Q: What does r²SCAN give for WRh₅Zn₄ [P4/mmm, No. 123] (remark: metallic, and in good metals electrons carry most of the heat)?
A: The bulk over shear modulus is 2.57, the longitudinal sound speed is 5.29 km/s, the transverse sound speed is 2.68 km/s, the mean sound speed is 3.00 km/s, the Debye temperature is 375 K and the minimum lattice thermal conductivity is 1.0 W/(m K).

Task: estimate the r2SCAN+U result for PbFe(BO₃)₂ [R-3, No. 148].
Answer: elastic constant (C15) -11.6 GPa

Q: What does r2SCAN+rVV10 give for BiSbTe [Pnma, No. 62]?
A: The reflectance (450 nm) is 57 %, the reflectance (550 nm) is 55 %, the reflectance (633 nm) is 57 % and the reflectance (650 nm) is 57 %.

Q: What does r²SCAN give for BaNi₂In [P6₃/mmc, No. 194]?
A: The mean Bader charge (Ba) is 1.17 e, the mean Bader charge (Ni) is -0.52 e and the mean Bader charge (In) is -0.13 e.

Q: What does r²SCAN give for ZrSi2-type titanium digermanide?
A: The colour CIELAB (L*) is 78, the colour CIELAB (a*) is 2, the colour CIELAB (b*) is -2 and the colour CIELAB (C*) is 3.

Q: What does r²SCAN give for HfIr₆Zn₅ [Cmmm, No. 65]?
A: The reflectance (450 nm) is 46 %, the reflectance (550 nm) is 46 %, the reflectance (633 nm) is 46 % and the reflectance (650 nm) is 46 %.

Q: What does r²SCAN give for Cs2NpNb3O12 [R-3m]?
A: The distance to the next valence band is 0.01 eV.

Q: What does r2SCAN+SOC give for Mo₂SBr₂ [Cmcm, No. 63]?
A: The valence spin splitting is 0.00 meV, the valence spin splitting coefficient α is 0.00 eV Å, the conduction spin splitting is 0.00 meV and the conduction spin splitting coefficient α is 0.00 eV Å.